Calculated properties

DFT (PBEsol) run on fluorite-type cobalt disilicide (Fm3̄m) finished: modulus of rigidity (G) = 75 GPa, Young's modulus E = 201 GPa [measured: Young's modulus = 160 GPa]
DFT (r2SCAN) run on BaSr₂As₂ (P3̄m1) finished: modulus of rigidity (G) = 17 GPa, Young's modulus E = 42 GPa
r²SCAN+rVV10 run on half-Heusler FeTiTe finished: modulus of rigidity (G) = 85 GPa, Young's modulus E = 217 GPa
DFT (r2SCAN) run on Ti₃BO (Cmcm) finished: modulus of rigidity (G) = 128 GPa, Young's modulus E = 319 GPa